{"compound": "AgZnSiTe3", "space_group": "P21/c", "method": "r2SCAN meta-GGA", "volume [Å³/atom]": 30.9}